Computed values

diamond cubic Si (space group Fd-3m), Pt on Si's site, charge +1, spin 1/2, about C3v symmetry / DD-PBE0 on HSE06 geometries / net spin on all the Pt atoms: 0.19 electrons / net spin on all the Si atoms: 0.81 electrons